Computed values

wurtzite GaN with 2.08% Mg on the cation sublattice and 2.08% O on the anion sublattice, unstressed, one Ga₄₇MgN₄₇O SQS, +P to −P along the lowest unconstrained path located, 48 f.u. switched
functional: HSE06 on r²SCAN+rVV10 geometries
remark: not checked against measurements
energy barrier for polarization reversal: 107.7 meV per formula unit

gaseous WCl3, name: tungsten trichloride
functional: ωB97M-V//ωB97X-D3(BJ)
spin multiplicity of the ground state: 4

amorphous In-Ga-Zn-O (In:Ga:Zn = 5:1:3), O atom (bonded to 3 In and 1 Zn; 2.53 Å from the defect) at an O vacancy holding two H (charge 0; as two H on metals; the missing O was bonded to 3 In and 1 Zn; nearest metals In at 2.0 Å, In at 2.5 Å, Zn at 2.5 Å, In at 2.7 Å and In at 2.8 Å)
functional: r²SCAN
remark: such values missed their lab check; a learned potential made the glass; includes a lasting rearrangement of the glass
C_Q(¹⁷O): 2.82 MHz
quadrupolar asymmetry: 0.59

ordered Hf₀.₅Zr₀.₅O₂ (Pc), yttrium-on-hafnium substitution, defect with net charge -1 in the polar orthorhombic polymorph, (001) planes occupied alternately by hafnium and zirconium
functional: r²SCAN
remark: such values missed their lab check
initial-state ΔBE(O 1s) vs. defect-free crystal (single atom at r = 3.5 Å from defect center): -0.15 eV

elementary step SiF₂I₂* + * → SiF₂I* + I* on C54-TiSi₂(111) with Si termination
functional: RPBE//rev-vdW-DF2
transition-state energy referenced to the vapor-phase reactant: 0.60 eV

amorphous InGaZnO4, O vacancy holding one H (charge 0; as H on metal; the missing O was bonded to 1 In, 1 Ga and 1 Zn; nearest metals Ga at 1.8 Å, Zn at 2.1 Å, In at 2.5 Å, Zn at 2.7 Å and Zn at 3.2 Å)
functional: HSE06
remark: not checked against measurements; a learned potential made the glass; it may ionize in a larger cell
energy above the average of the two neighbouring charge states (positive values indicate a form that is never stable): 0.98 eV

bare TiN(100), Pt atom (bonded to 4 C, and to Ti of the surface) of intact adsorbed Pt(MeCp)Me3, coverage 0.86 per nm²
functional: PBEsol ΔSCF on r²SCAN+rVV10 geometries
remark: its lab check passed, but had no case like this; partly dissociated, with a bond stretched by over 18%; its calibration, in a metal, may not carry over; less sure for a transition metal in a compound
Pt 4f7/2 core-electron binding energy (CEBE) from E_F on a scale anchored to one measured line: 72.44 eV

sinoite (disilicon dinitride oxide), copper-on-silicon substitution, charge -2, spin 1/2, about C1 symmetry, nucleus: Si with 1 O at 1.57 Å and 3 N at 1.74 to 1.75 Å, 3.02 Å from the atom with the most spin
functional: r²SCAN on HSE06 geometries
remark: the isotropic part lacks core polarization
isotropic hyperfine constant a(²⁹Si): -9.00 MHz
anisotropic HF interaction constant b for ²⁹Si (defined by A∥ = a + 2b): -1.47 MHz

β-Si₃N₄(0001) with 6.0 NH₂/nm² and 6.0 NH/nm², band of the rock of CH3 bonded to N (mixed with the antisymmetric N-C stretch of CH3 bonded to N; the 2nd highest in wavenumber of 4 such; 3 modes per cell) at the reacting site after the step N-H* + HfCp(NMe2)3 → N-Hf(C5H5)(NMe2)2* + HNMe2, slab model with a cell area of 1.5 nm²
functional: r²SCAN+rVV10
remark: not checked against measurements; the product may have lower forms
per-cell infrared absorption intensity for light polarized normal to the surface: 4.2 km/mol

SiClF3 adsorbed on Si-terminated NbSi2(10-12)
functional: r²SCAN+rVV10//rev-vdW-DF2
remark: the same calculation in rev-vdW-DF2 missed its lab check
binding energy to the surface (negative if bound): -0.31 eV
reaction energy of formation from gaseous HF, SiH₄, HCl and H₂: -5.28 eV

Mo monomer on a monolayer of W strained pseudomorphically to Ru(0001)
functional: r²SCAN+rVV10
remark: this method missed its lab check on metal adatoms; the added element's arrangement is assumed
E_ads (vs. isolated atom, negative = bound): -5.324 eV

LaPtSi2 (Cmcm), r2SCAN structure, axes c < a < b
functional: LAK
⟨v_F⟩: 7.46 ×10⁵ m/s